With HSE06, with r2SCAN's spin-orbit correction, we obtain for CuCd2GaTe4 (I-4) (wavelength: 470, thickness: 500, diameter: 20, bias: 1.2, gap: HSE06, bands: semilocal) a calculated band gap in the photodiode of 1.07 eV.

Calculations on beta-GeSe2 (P21/c, #14) with HSE06, with r2SCAN's spin-orbit correction yield a calculated band gap in the photodiode of 2.39 eV.